Calculated properties

| Compound | Space group | Case | Functional | Remark | Result |
|---|---|---|---|---|---|
| a shorted capacitor of polar (Pca21) HfO2 (001) between CoAl(110) electrodes | - | 8 cation planes thick, CsCl-type CoAl strained to fit the film, abrupt single-domain model, polarization counted from cubic fluorite | r²SCAN+rVV10 | the same calculation in HSE06 missed its lab check; the electrode is strained by up to 7.3% | electron barrier (interface that the polarization points away from) 1.73 eV; electron barrier (interface that the polarization points toward) 2.67 eV; hole barrier (interface that the polarization points away from) 3.31 eV; hole barrier (interface that the polarization points toward) 2.37 eV |
| the reaction SiH3SiH2* → SiH3* + SiH2* on Ni-terminated δ-Ni2Si(100) (axes b < a < c) | - | - | rev-vdW-DF2 | not checked against measurements; a bond is so stretched that an adsorbate may be little more than its pieces | reaction energy (each species adsorbed separately) -0.35 eV |
| O-covered Mo(110) (0.50 ML, threefold sites, 2×1) | - | Hf atom (in Cl3Hf; bonded to 3 Cl, and to 2 O and Mo of the surface) of the adsorbed product of the step HfCl4 → HfCl3* + Cl*, adsorbate coverage of 0.89 per nm² | PBEsol ΔSCF on r²SCAN+rVV10 geometries | its lab check passed, but had no case like this; its calibration, in a metal, may not carry over; the product may have lower forms; less sure for a transition metal in a compound | core-level Hf 4f7/2 binding energy (from the Fermi level, calibrated to one measured line) 16.01 eV |
| SiCl3CH3_ad → SiCl2CH3_ad + Cl_ad on IrSi (011) (Si-terminated, axes b < a < c) | - | - | harmonic transition-state theory on RPBE//rev-vdW-DF2 | further bonds break past the saddle; the reactant is unbound in this method, so this means little | log10 of the forward rate constant in s⁻¹ (200 °C) -0.4; log10 of the forward rate constant in s⁻¹ (300 °C) 1.7; log10 of the forward rate constant in s⁻¹ (400 °C) 3.2 |
| Cu | - | He interstitial, in the lowest-energy configuration along its migration path | RPBE | the same calculation in PBEsol missed its lab check | isotropic principal value of the elastic dipole (positive if it expands the crystal) 10.2 eV |
| gas-phase ion-pair formation e⁻ + MoCp(NH2)2 → Mo(NH2)2⁺ + Cp⁻ + e⁻ | - | - | ωB97M-V//ωB97X-D3(BJ) | not checked against measurements; a ground state's spin is unsure | thermochemical threshold energy at 0 K 8.51 eV |
| gas-phase ion-pair formation e⁻ + Zn(OSiMe3) → Zn⁺ + OSiMe3⁻ + e⁻ | - | - | ωB97M-V//ωB97X-D3(BJ) | not checked against measurements | thermochemical threshold energy at 0 K 8.48 eV |
| 180° ferroelectric domain wall parallel to (010) in the polar orthorhombic (Pca2_1) phase of ZrO2 | - | with the tetragonal pattern reversed and the polar layers in register, which is locally Pbca, strained across the polar axis by 0% along a and -1.5% along b | r²SCAN+rVV10 | - | mean bond length of Zr (inside a domain) 2.154 Å; mean bond length of Zr (at the wall) 2.152 Å; mean bond length of Zr (at the moving wall's transition state) 2.191 Å |
| gaseous Pt(C10H5F7NO)2 (C10H5F7NO has SMILES [O-]C(=Cc1ccccn1)C(F)(F)C(F)(F)C(F)(F)F) | - | from the crystal with space group P21/c, 2 formula units per primitive cell, hypothetical packing copied from the Pd analogue | rev-vdW-DF2 | - | dipole moment 1.84 D; mean Pt-O bond length 1.997 Å; mean Pt-N bond length 2.041 Å |
| Ruddlesden–Popper O7Sr3Ti2 | - | - | LDA | the same calculation in r2SCAN+rVV10 missed its lab check | static dielectric constant (at 0 K) 89.7 |
| amorphous ternary oxide containing indium and gallium in a mole ratio of 3 to 1 | - | O atom (bonded to 4 In; 2.47 Å from the defect) at interstitial H (charge +1; as a hydroxyl; nearest metals In at 2.7 Å, In at 2.8 Å, In at 2.8 Å, In at 3.0 Å and In at 3.0 Å) | LAK on r²SCAN geometries | such values missed their lab check; a learned potential made the glass; includes a lasting rearrangement of the glass | quadrupole coupling C_Q of ¹⁷O 2.52 MHz |
| 3C-CSi | F-43m, No. 216 | complex formed by the H interstitial and a C-site vacancy, most favourable atomic arrangement for each defect charge | r2SCAN | not checked against measurements | lowest principal value of the elastic dipole (positive if it expands the crystal) (charge +1, Fermi level at the valence band top) -6.8 eV; middle principal value of the elastic dipole (positive if it expands the crystal) (charge +1, Fermi level at the valence band top) -0.6 eV; highest principal value of the elastic dipole (positive if it expands the crystal) (charge +1, Fermi level at the valence band top) 12.8 eV |
| AlMe2Cl adsorbed on bare β-Si3N4(0001) | - | coverage 0.67 per nm², intact | rev-vdW-DF2//r²SCAN+rVV10 | not checked against measurements; the surface is metastable, as it has a lower form; at best metastable, as a reacted form is lower in r2SCAN+rVV10 | adsorption energy (against half a free [AlMe2Cl]2 molecule) -3.13 eV |
| OH-covered Cu2O(100) (5.6 bridging OH per nm²), a model for native Cu oxide | - | reaction O-H* + MoCl5 → O-MoCl4* + HCl at a full inhibitor layer of acetylacetone (enol) (bound by Hacac + OH* → C5H7O2* + H2O; 2.8 per nm²), less one molecule per cell,, 1.43 nm² periodic slab model | r²SCAN+rVV10 | not checked against measurements | reaction energy (from the separated reactants to the separated products) -1.97 eV |
| SrTiO3–CaTiO3 perovskite superlattice with (001) orientation | - | 1 and 1 cation planes in turn, stress-free, space group Pmc21, pseudocubic axes a ≤ b, single domain at 0 K and fixed strain | r²SCAN+rVV10 with PBEsol's Born charges and ε∞ | this method missed its lab check; the cell is polar, so this may be a frozen ferroelectric's response; omits the quantum motion that keeps real SrTiO3 non-polar | lowest principal static permittivity 94.3; middle principal static permittivity 147; highest principal static permittivity 358 |
| F segregated at the Σ9 (221)[1-10] symmetric tilt grain boundary in fcc Ir | - | ground-state interstitial site, Γ = 1/0.89 atoms/nm² | r2SCAN | this method missed its lab check | segregation energy from a substitutional site in bulk Ir (negative if bound) -0.55 eV |